DFT results

With PBEsol+U, we obtain for a Ti_{Mg} center (site 2 of 2) in orthorhombic magnesium orthovanadate (space group Cmce, #64) (1/6 substitution) a total magnetic moment per cell of 2 μB and a largest atomic spin magnetic moment of 0.958 μB. Calculations on a neutral Nb_{Au} center in tetragonal Au2VNb2 (space group I4/mmm, #139) (25-atom supercell) with r2SCAN meta-GGA yield an electronic density of states near the Fermi level (within about 0.4 eV) of 0.772 states/eV per atom.